formula & symmetry & case & functional & remark & result \\
\hline
α-Al2O3 & R-3c & Ca on Al's site next to a vacancy of Al, charge -3, spin 1/2, about C1 symmetry, nucleus: Al with 6 O at 1.83 to 1.98 Å, 1.83 Å from the atom with the most spin & hybrid DFT (HSE06) & - & ²⁷Al quadrupolar coupling constant -4.91 MHz; EFG asymmetry parameter η 0.58; spin density integrated over the atom's Voronoi cell -0.007 electrons; local s-channel spin population (PAW-sphere projection) -0.003 electrons; atomic p spin population ρp (PAW sphere) -0.005 electrons; atomic d spin population ρd (PAW sphere) -0.001 electrons \\
wurtzite AlN & P63mc & C on N's site next to Ca on Al's site, charge +1, spin 1/2, about Cs symmetry, nucleus: Al with 4 N at 1.86 to 1.94 Å, 1.94 Å from the atom with the most spin & r2SCAN on HSE06 geometries & this charge is never the stable one & ²⁷Al quadrupolar coupling constant 8.58 MHz; spin density integrated over the atom's Voronoi cell -0.003 electrons \\